With RPBE ΔSCF on r2SCAN+rVV10 geometries, we obtain for a surface Ir atom (bonded to 9 Ir, and to N of the adsorbate; 1.0 Å below the adsorbate-free surface's top heavy atom; one of 2 alike) beside intact adsorbed Zr(NMe2)4 on Ir(111), with a quarter layer of O in fcc hollows (2×2) (coverage 0.98 per nm²) (remark: its lab check passed, but had no case like this) a core-level Ir 4f7/2 binding energy (from the Fermi level, calibrated to one measured line) of 60.46 eV and a core-level Ir 4f7/2 binding-energy shift (relative to the substrate's own line) of -0.35 eV.